Task: estimate the DFT-r2SCAN result for Be2F8KMg (P-1).
Answer: energy separation between the spin-up and spin-down valence-band maxima 0.03 eV

Q: What does r²SCAN+rVV10 give for TaSbSe4 (C2/m)?
A: The unsigned quadrupole coupling constant (QCC) of Sb is 71.7 MHz and the highest Sb NQR frequency is 21.4 MHz.

Q: What does DFT-r2SCAN give for beta-boron oxide?
A: The bulk-to-shear modulus ratio is 1.02, the speed of longitudinal sound waves is 11.4 km s⁻¹, the transverse sound velocity is 7.42 km s⁻¹, the average elastic wave velocity vm is 8.13 km s⁻¹, the Debye temperature is 1240 K and the minimal lattice thermal conductivity (k_min) is 3.8 W/(m·K).
Experiment gives B2O3 (amorphous) a longitudinal speed of sound of 3315 m/s, or 3.315 km/s. Experiment gives B2O3 (amorphous, glass) a transverse speed of sound of 1.933 km/s (ultrasonic) and a Debye temperature of 279.1 K (from elastic constants, ultrasonic).

Q: What does r²SCAN+rVV10 give for Li2O3Po (Cmme)?
A: The first-neighbor distance r(Li–O) is 1.95 Å and the first-neighbor distance r(Po–O) is 1.97 Å.

Q: What does r²SCAN+rVV10 give for BiCdK2SbSr (Pmc21)?
A: The average Bader volume of K is 23.7 Å^3, the average Bader volume of Sr is 21.9 Å^3, the average Bader volume of Cd is 27.8 Å^3, the average Bader volume of Bi is 52.4 Å^3 and the average Bader volume of Sb is 54.4 Å^3.

Task: estimate the r²SCAN+rVV10 result for SbYZr (P4/nmm).
Answer: d(log moment)/d(log volume) 1.33 and bulk modulus 88.9 GPa

Task: estimate the DFT-r2SCAN result for AgBaMg (P-62m).
Answer: average Bader volume of Ba 30.9 Å^3, average Bader volume of Mg 18.8 Å^3 and average Bader volume of Ag 43.9 Å^3

Task: estimate the r²SCAN+rVV10 result for La3NZn (P4/mbm).
Answer: ρ × λ (worst axis) 20.0 ×10⁻¹⁶ Ω m²

Task: estimate the DFT-r2SCAN result for GaNi2Sc6 (Immm).
Answer: width of the hyperbolic frequency range 0.00 eV and mean imaginary part of the interband dielectric function from 800 to 2500 nm 39

Task: estimate the r²SCAN+rVV10 result for C15H10ClFO2S (P-1).
Answer: conduction-band effective mass at 13° from [01−1] 7.6 m_e, electron effective mass m* along a direction tilted 9° from the reciprocal axis a* 10 m_e and conduction-band effective mass at 8° from [011] 16 m_e

Task: estimate the DFT-r2SCAN result for Cu3Ge4La2Sc (P-4m2).
Answer: 3d orbital population per Cu atom (occupied states) 9.7, normalized first moment of the occupied Cu 3d projected density of states about EF -3.38 eV, 4s orbital population per Ge atom (occupied states) 1.4, normalized first moment of the occupied Ge 4s projected density of states about EF -8.55 eV, 4p orbital population per Ge atom (occupied states) 3.1 and normalized first moment of the occupied Ge 4p projected density of states about EF -2.69 eV

Task: estimate the DFT-r2SCAN result for La4NiZn3 (P4/mmm).
Answer: E_f -0.28 eV atom⁻¹

Q: What does DFT-r2SCAN give for B2Na3O6Sr (P-3m1)?
A: The real dielectric function ε1(633 nm) is 1.1 and the imaginary part of the relative permittivity at 633 nm is 0.50.

Task: estimate the DFT-r2SCAN result for CuLi2Sb (F-43m).
Answer: incompressibility 57 GPa

Q: What does r²SCAN+rVV10 give for HgGaCl4 (P-1)?
A: The effective mass of electrons at an angle of 11° to the crystallographic c axis is 1.9 m_e, the conduction-band effective mass at 10° from [1−10] is 2.8 m_e and the conduction-band effective mass at 23° from [11−1] is 4.5 m_e.

Q: What does DFT-r2SCAN give for BaCaSn (P-62m)?
A: The partial DOS of Ba 5d states at EF per eV and Ba atom is 0.010, the partial DOS of Ca 3d states at EF per eV and Ca atom is 0.008, the partial DOS of Sn 5s states at EF per eV and Sn atom is 0.00 and the partial DOS of Sn 5p states at EF per eV and Sn atom is 0.017.